First-principles data

| Formula | Space group | Case | Method | Calculated bandgap energy [eV] |
|---|---|---|---|---|
| NbSnS3Se | P3m1 | on the lattice of NbPtS3Se | r²SCAN+rVV10 | 0.00 |
| Cs4CdSc2Cl12 | R-3m | +2.25% shear deformation between [11-20] and [1-100] | HSE06 | 5.00 |
| LaCuS3 | R-3c | - | PBEsol+DMFT | 0.00 |
| Tl2MnF6 | P-3m1 | - | LDA | 1.52 |